Simulation summary

Within DFT-r2SCAN, Zn$_9$Pt$_4$Y$_{11}$ (Cmmm) is found to have a Fermi-level density of states of 0.67 per eV per atom.
Y$_5$Sb$_4$Te (I4/mmm) was studied in r2SCAN+rVV10, where its absorptive part of the interband relative permittivity at 3 eV equals 10 and its absorptive part of the interband relative permittivity at 5 eV equals 9.8.
Within r2SCAN shifted to the HSE06 gap, HfVP$_3$O$_{12}$ (R3c) is found to have a calculated E$_{onset}$ − E$_g$ of 0.03 eV, an energy at which direct absorption first reaches 10 per micrometre of 2.90 eV, an optical absorption coefficient for vertical transitions at a wavelength of 589 nm of 0.00 per μm and a maximum theoretical PV efficiency for a 0.5-micrometer-thick absorber (direct absorption only) of 9.2 %.
Within r2SCAN+rVV10, TiTl$_2$I$_4$Cl$_2$ (C2/m) is found to have a number of electrons in occupied 6s states per Tl atom of 2.0, a barycentre of the filled part of the Tl 6s band referenced to the valence band edge E$_v$ of -4.08 eV, a number of electrons in occupied 6p states per Tl atom of 0.9, a number of electrons in occupied 3d states per Ti atom of 2.5, a barycentre of the filled part of the Ti 3d band referenced to the valence band edge E$_v$ of -2.76 eV and a number of electrons in occupied 5p states per I atom of 5.2.
Fe$_2$MoB (Cmcm) was studied in DFT-r2SCAN, where its E$_{form}$ equals -0.19 eV per atom.
Within DFT-r2SCAN, Ni9CuGa2 (P4/mmm) is found to have a total magnetic moment per atom of 0.33 μB per atom.
AuSn (Pnma) was studied in DFT-r2SCAN, where its avg. Bader charge (Au) equals -0.71 e and its avg. Bader charge (Sn) equals 0.71 e.
cesium zinc phosphide (Cs4ZnP2) (R-3m) was studied in DFT-HSE06, where its calculated band gap equals 1.60 eV.
C$_{13}$H$_8$ClNO$_3$ (P$\bar{1}$) was studied in r2SCAN+rVV10, where its E$_{form}$ equals -0.10 eV per atom.
Ag$_3$Ca$_2$Cl$_8$ (C2/m) was studied in r2SCAN+rVV10, where its effective hole mass parallel to b equals 7.9 m_e, its hole effective mass at 17° from the normal to the bc plane equals 9.6 m_e and its hole effective mass at 17° from the c axis equals 31 m_e.
TlSbO$_2$ (C2/c) was studied in r2SCAN+SOC, where its bandgap (r2SCAN, SOC included) equals 1.33 eV.
Within DFT-r2SCAN, Ti6C3ON2 (C2/m) is found to have a number of electrons in occupied 2p states per N atom of 4.2 and an occupied N 2p band center relative to the Fermi level of -5.10 eV.
CuAgF$_6$ (R$\bar{3}$) was studied in DFT-r2SCAN, where its density of states effective mass for electrons equals 7.7 m_e, its 300 K effective density of conduction-band states N$_C$ equals 5.3e+20 cm^-3, its energy difference from the first conduction band to the next with the same spin equals 0.00 eV, its energy separation to the opposite-spin conduction band minimum equals 0.28 eV, its hole effective mass equals 2.2 m_e and its hole DOS effective mass equals 3.7 m_e.
Na2PmYS4 (P2/m) was studied in DFT-r2SCAN, where its effective mass of electrons along the crystallographic b axis equals 0.53 m_e, its m$_e$* along a equals 0.55 m_e and its out-of-plane (⊥ ab) electron effective mass m* equals 0.77 m_e.
Within DFT-r2SCAN, Ga$_3$AuY$_2$ (Cm) is found to have a partial DOS of Y 4d states at E$_F$ per eV and Y atom of 0.83, a partial DOS of Au 5d states at E$_F$ per eV and Au atom of 0.093, a partial DOS of Ga 4s states at E$_F$ per eV and Ga atom of 0.026 and a partial DOS of Ga 4p states at E$_F$ per eV and Ga atom of 0.23.
Within r2SCAN+rVV10, Hg$_2$GeS$_4$ (I$\bar{4}$2m) is found to have a calculated E$_g$^dir of 1.45 eV and a calculated band gap including spin-orbit coupling of 1.44 eV.
AcTlNa$_2$Br$_6$ (R3) was studied in r2SCAN+rVV10 shifted to the HSE06 gap, where its long-wavelength index of refraction equals 1.83, its high-frequency dielectric constant equals 3.34, its index of refraction at 589 nm equals 1.87, its Δn (long-wavelength limit) equals 0.023, its Δn at 589 nm equals 0.026 and its Abbe number equals 26.
Within DFT-r2SCAN, InMg$_3$Sc$_4$ (R$\bar{3}$m) is found to have a reflectance trough wavelength of 570 nm and a reflectance at the dip of 53 %.
Within DFT-r2SCAN, Ti$_2$Am$_2$O$_5$S$_2$ (I4/mmm) is found to have a transport spin polarization of 100 %.
Nb$_2$SnMg$_2$O$_8$ (C2/c) was studied in DFT-r2SCAN, where its effective mass of electrons along the crystallographic b axis equals 12 m_e, its electron effective mass at 21° from [10$\bar{1}$] equals 14 m_e and its m$_e$* at 35° from the ab-plane normal equals 31 m_e.
Within DFT-r2SCAN, ZnCu$_6$Mg$_5$ (Immm) is found to have a worst-axis resistivity scaling figure of merit ρ$_0$ × λ of 12.4 ×10⁻¹⁶ Ω m².
LaTc2Al2B (P4/mmm) was studied in DFT-r2SCAN, where its optical dielectric constant (real part, 633 nm) equals -3.4 and its ε″(633 nm) equals 14.
Within DFT-r2SCAN, Pb$_2$HIO$_6$ (P1) is found to have an energy above the ground-state hull of 23 meV atom⁻¹, a cohesion energy of 3.46 eV per atom, a density of 7.44 g/cm3 and an E$_{form}$ (SOC) of -0.756 eV per atom.
Y$_4$SiTeSe$_2$ (P2/m) was studied in r2SCAN+rVV10, where its average interband ε₂ between 800 and 2500 nm equals 6.6.